Q: What does PBEsol on HSE06 bands + spin-orbit coupling give for holes in GaAlN2 (Pmc21)?
A: The conductivity effective mass along a at 300 K is 1.8 m_0, the b-axis conductivity mass at 300 K is 2.9 m_0 and the m*$_{cond}$ (∥ c, 300 K) is 1.2 m_0.

Task: estimate the PBEsol on HSE06 bands result for electrons in ilmenite-type ZnGeO3 (R-3).
Answer: conductivity effective mass along a at 300 K 0.27 m_0 and m*$_{cond}$ (∥ c, 300 K) 0.28 m_0

Q: What does PBEsol on HSE06 bands give for electrons in 1T-ZrSe2 (P-3m1) (remark: The power factor isn't converged with the carriers' mesh of wavevectors)?
A: The conductivity effective mass along a at 300 K is 0.41 m_0 and the m*$_{cond}$ (∥ c, 300 K) is 1.5 m_0.

Task: estimate the PBEsol on HSE06 bands result for mobile electrons in InS (No. 58).
Answer: conductivity effective mass along a at 300 K 0.73 m_0, b-axis conductivity mass at 300 K 0.23 m_0 and m*$_{cond}$ (∥ c, 300 K) 0.48 m_0

Task: estimate the PBEsol on HSE06 bands + spin-orbit coupling result for hole carriers in CuAu-ordered InGaP$_2$.
Answer: conductivity effective mass along a at 300 K 0.43 m_0 and m*$_{cond}$ (∥ c, 300 K) 0.54 m_0

Q: What does PBEsol on HSE06 bands + spin-orbit coupling give for electrons in 1T-PtS2 (P-3m1) (remark: The power factor isn't converged with the carriers' mesh of wavevectors)?
A: The conductivity effective mass along a at 300 K is 0.38 m_0 and the m*$_{cond}$ (∥ c, 300 K) is 0.46 m_0.

Q: What does PBEsol on HSE06 bands give for mobile electrons in GaN?
A: The conductivity effective mass along a at 300 K is 0.22 m_0 and the m*$_{cond}$ (∥ c, 300 K) is 0.20 m_0.

Task: estimate the PBEsol on HSE06 bands result for electrons in chalcopyrite MgSiAs2 (I-42d).
Answer: conductivity effective mass along a at 300 K 0.33 m_0 and m*$_{cond}$ (∥ c, 300 K) 0.41 m_0

Task: estimate the PBEsol on HSE06 bands + spin-orbit coupling result for hole carriers in InAl$_2$N$_3$ (No. 36) (remark: Along at least one direction, the mobility isn't converged).
Answer: conductivity effective mass along a at 300 K 3.1 m_0, b-axis conductivity mass at 300 K 3.0 m_0 and m*$_{cond}$ (∥ c, 300 K) 1.2 m_0

Q: What does PBEsol on HSE06 bands give for mobile electrons in wakefieldite (YVO$_4$)?
A: The conductivity effective mass along a at 300 K is 1.3 m_0 and the m*$_{cond}$ (∥ c, 300 K) is 0.93 m_0.

Q: What does PBEsol on HSE06 bands give for hole carriers in HfSiO$_4$ (No. 141) (remark: Along at least one direction, the mobility isn't converged; The power factor isn't converged with the carriers' mesh of wavevectors)?
A: The conductivity effective mass along a at 300 K is 1.8 m_0 and the m*$_{cond}$ (∥ c, 300 K) is 6.1 m_0.

Task: estimate the PBEsol on HSE06 bands result for mobile electrons in BaZn(CO$_3$)F$_2$ (No. 176).
Answer: conductivity effective mass along a at 300 K 0.52 m_0 and m*$_{cond}$ (∥ c, 300 K) 0.58 m_0